Computed values

| Formula | Space group | Case | Method | Remark | net magnetization [μB per atom] |
|---|---|---|---|---|---|
| monoclinic NiV2O6 (nickel metavanadate) | C2/c | (001) facet, 8.0 Å thick | r2SCAN+rVV10 | - | 0.22 |
| tetragonal U2N2Te | I4/mmm | - | mBEEF | - | 0.80 |
| hexagonal VSe2 (vanadium diselenide) | P63/mmc | nanosheet, number of layers: 1 | r2SCAN+D3(BJ) | - | 0.36 |
| monoclinic Mg3HfTiMnN6 | C2 | - | TASK | - | 0.25 |
| tetragonal MgMnTe2 | P-4m2 | - | WC | not the ground state | 1.25 |
| monoclinic Ni2PtF8(001) surface | C2/m | 8.3 Å thick | DFT (PBEsol) | not the ground state | 0.36 |
| cubic Mn2FeGa(110) surface | Fm-3m | 6.1 Å thick | DFT-LDA | - | 2.07 |
| monoclinic Fe2In3GaSe8 | C2 | - | DFT (PBEsol) | - | 0.57 |
| hexagonal IrCo2Ni(11-20) surface | P-6m2 | 7.8 Å thick | DFT-LDA | - | 1.13 |
| rhombohedral LaFe2Si | R-3m | - | HSE06 hybrid DFT | - | 1.11 |
| cubic PuRu(110) surface | Pm-3m | 4.7 Å thick | DFT-LDA | doubtful | 2.20 |
| CrGa2Sb2 | Ibam | (010) surface, 11.7 Å film | DFT-LDA | - | 0.39 |
| cubic Pu3Ga | Pm-3m | - | DFT (PBEsol) | not the ground state | 4.04 |
| L12 uranium trialuminide(111) surface | - | 4.9 Å thick | DFT (PBEsol) | not the ground state | 0.68 |
| CeSF | P4/nmm | - | DFT (PBEsol) | - | 0.31 |
| tetragonal Fe8Si(101) surface | I4/mmm | 12.5 Å thick | HISS | - | 2.54 |
| Ta2Nb | - | (10-10)-cut slab, ~12 Å slab cut parallel to {211} of the cubic parent structure, with Cr occupying the outermost Ta sites | DFT (PBEsol) | - | 0.47 |
| Fe3Ga2 | - | (10-11)-cut slab, thickness of about 8 Å, with substitution of the outermost Fe by Cu | HSE06 hybrid DFT | - | 1.30 |
| trigonal AcCuTeO6 | P312 | - | r2SCAN+D3(BJ) | - | 0.22 |
| hexagonal Sc2FeCo3 | P63/mmc | - | DFT (PBEsol) | - | 0.67 |
| rhombohedral NiGeO3(0001) surface | R-3 | 13.6 Å thick | vdW-DF-cx | - | 0.40 |
| L21 Co2MnGa(110) surface | - | 8.0 Å thick | vdW-DF-cx | - | 1.05 |
| Ni7Li4Cu | Pm | - | HSE06 hybrid DFT | - | 0.45 |
| orthorhombic TlNiO3 (thallium nickelate) | Pnma | - | r2SCAN meta-GGA | - | 0.20 |
| cubic CaFe3O4 | Pm-3m | - | EV93 | - | 1.50 |
| orthorhombic WIrCo2(001) surface | Cmcm | 8.3 Å thick | r2SCAN+rVV10 | - | 0.47 |
| rhombohedral NiCu3Al(11-20) surface | R3m | 6.5 Å thick | r2SCAN meta-GGA | - | 0.07 |
| cubic MnRu2As | Fm-3m | - | DFT (PBEsol) | - | 0.99 |
| rhombohedral WCo(10-10) surface | R-3m | 6.2 Å thick | DFT (PBEsol) | doubtful: the cells may be in different spin or electronic states, so their differences needn't come from the stated change | 0.14 |
| tetragonal SmCoSb2 | P4/nmm | - | DFT (PBEsol) | - | 1.59 |
| orthorhombic Fe5Al3 | Cmmm | - | DFT-LDA | - | 0.39 |
| ilmenite ferrous titanate | R-3 | - | DFT (PBEsol) | - | 0.80 |